DFT results

| formula | system | method | remark | result |
|---|---|---|---|---|
| GaP | Cl_P, net spin moment: 1 μB for charge +1, 0 μB for charge 0 | HISS | one charge is never the lowest (negative U); one vibration describes it poorly; such values missed their lab check | electron–phonon coupling strength (Huang–Rhys factor) in charge state +1, from the geometry of charge state 0 110; ħω_eff, charge state q = +1, along the +1/0 configuration coordinate 14 meV; electron–phonon coupling strength (Huang–Rhys factor) in charge state 0, from the geometry of charge state +1 27; ħω_eff, charge state q = 0, along the +1/0 configuration coordinate 19 meV |
| Pt(MeCp)Me3 adsorbed on bare Pd(111) | coverage 0.95 per nm², intact | r²SCAN+rVV10 | - | net charge of the adsorbed species by Bader partitioning 0.16 e; Δφ upon adsorption -1.32 eV |